Calculated properties

* cubic RuAl [Pm-3m, cubic], hafnium on a ruthenium site at an antiphase domain boundary lying on (110), displacement vector 1/2[1-11], after lateral displacement from the ideal structure: r²SCAN nearest-neighbor distance of Hf on the site nearest the fault plane 2.679 Å, shortest bond length of Hf in the bulk-like region away from the fault 2.785 Å, relaxation volume at a bulk-like site far from the fault plane 9.8 Å^3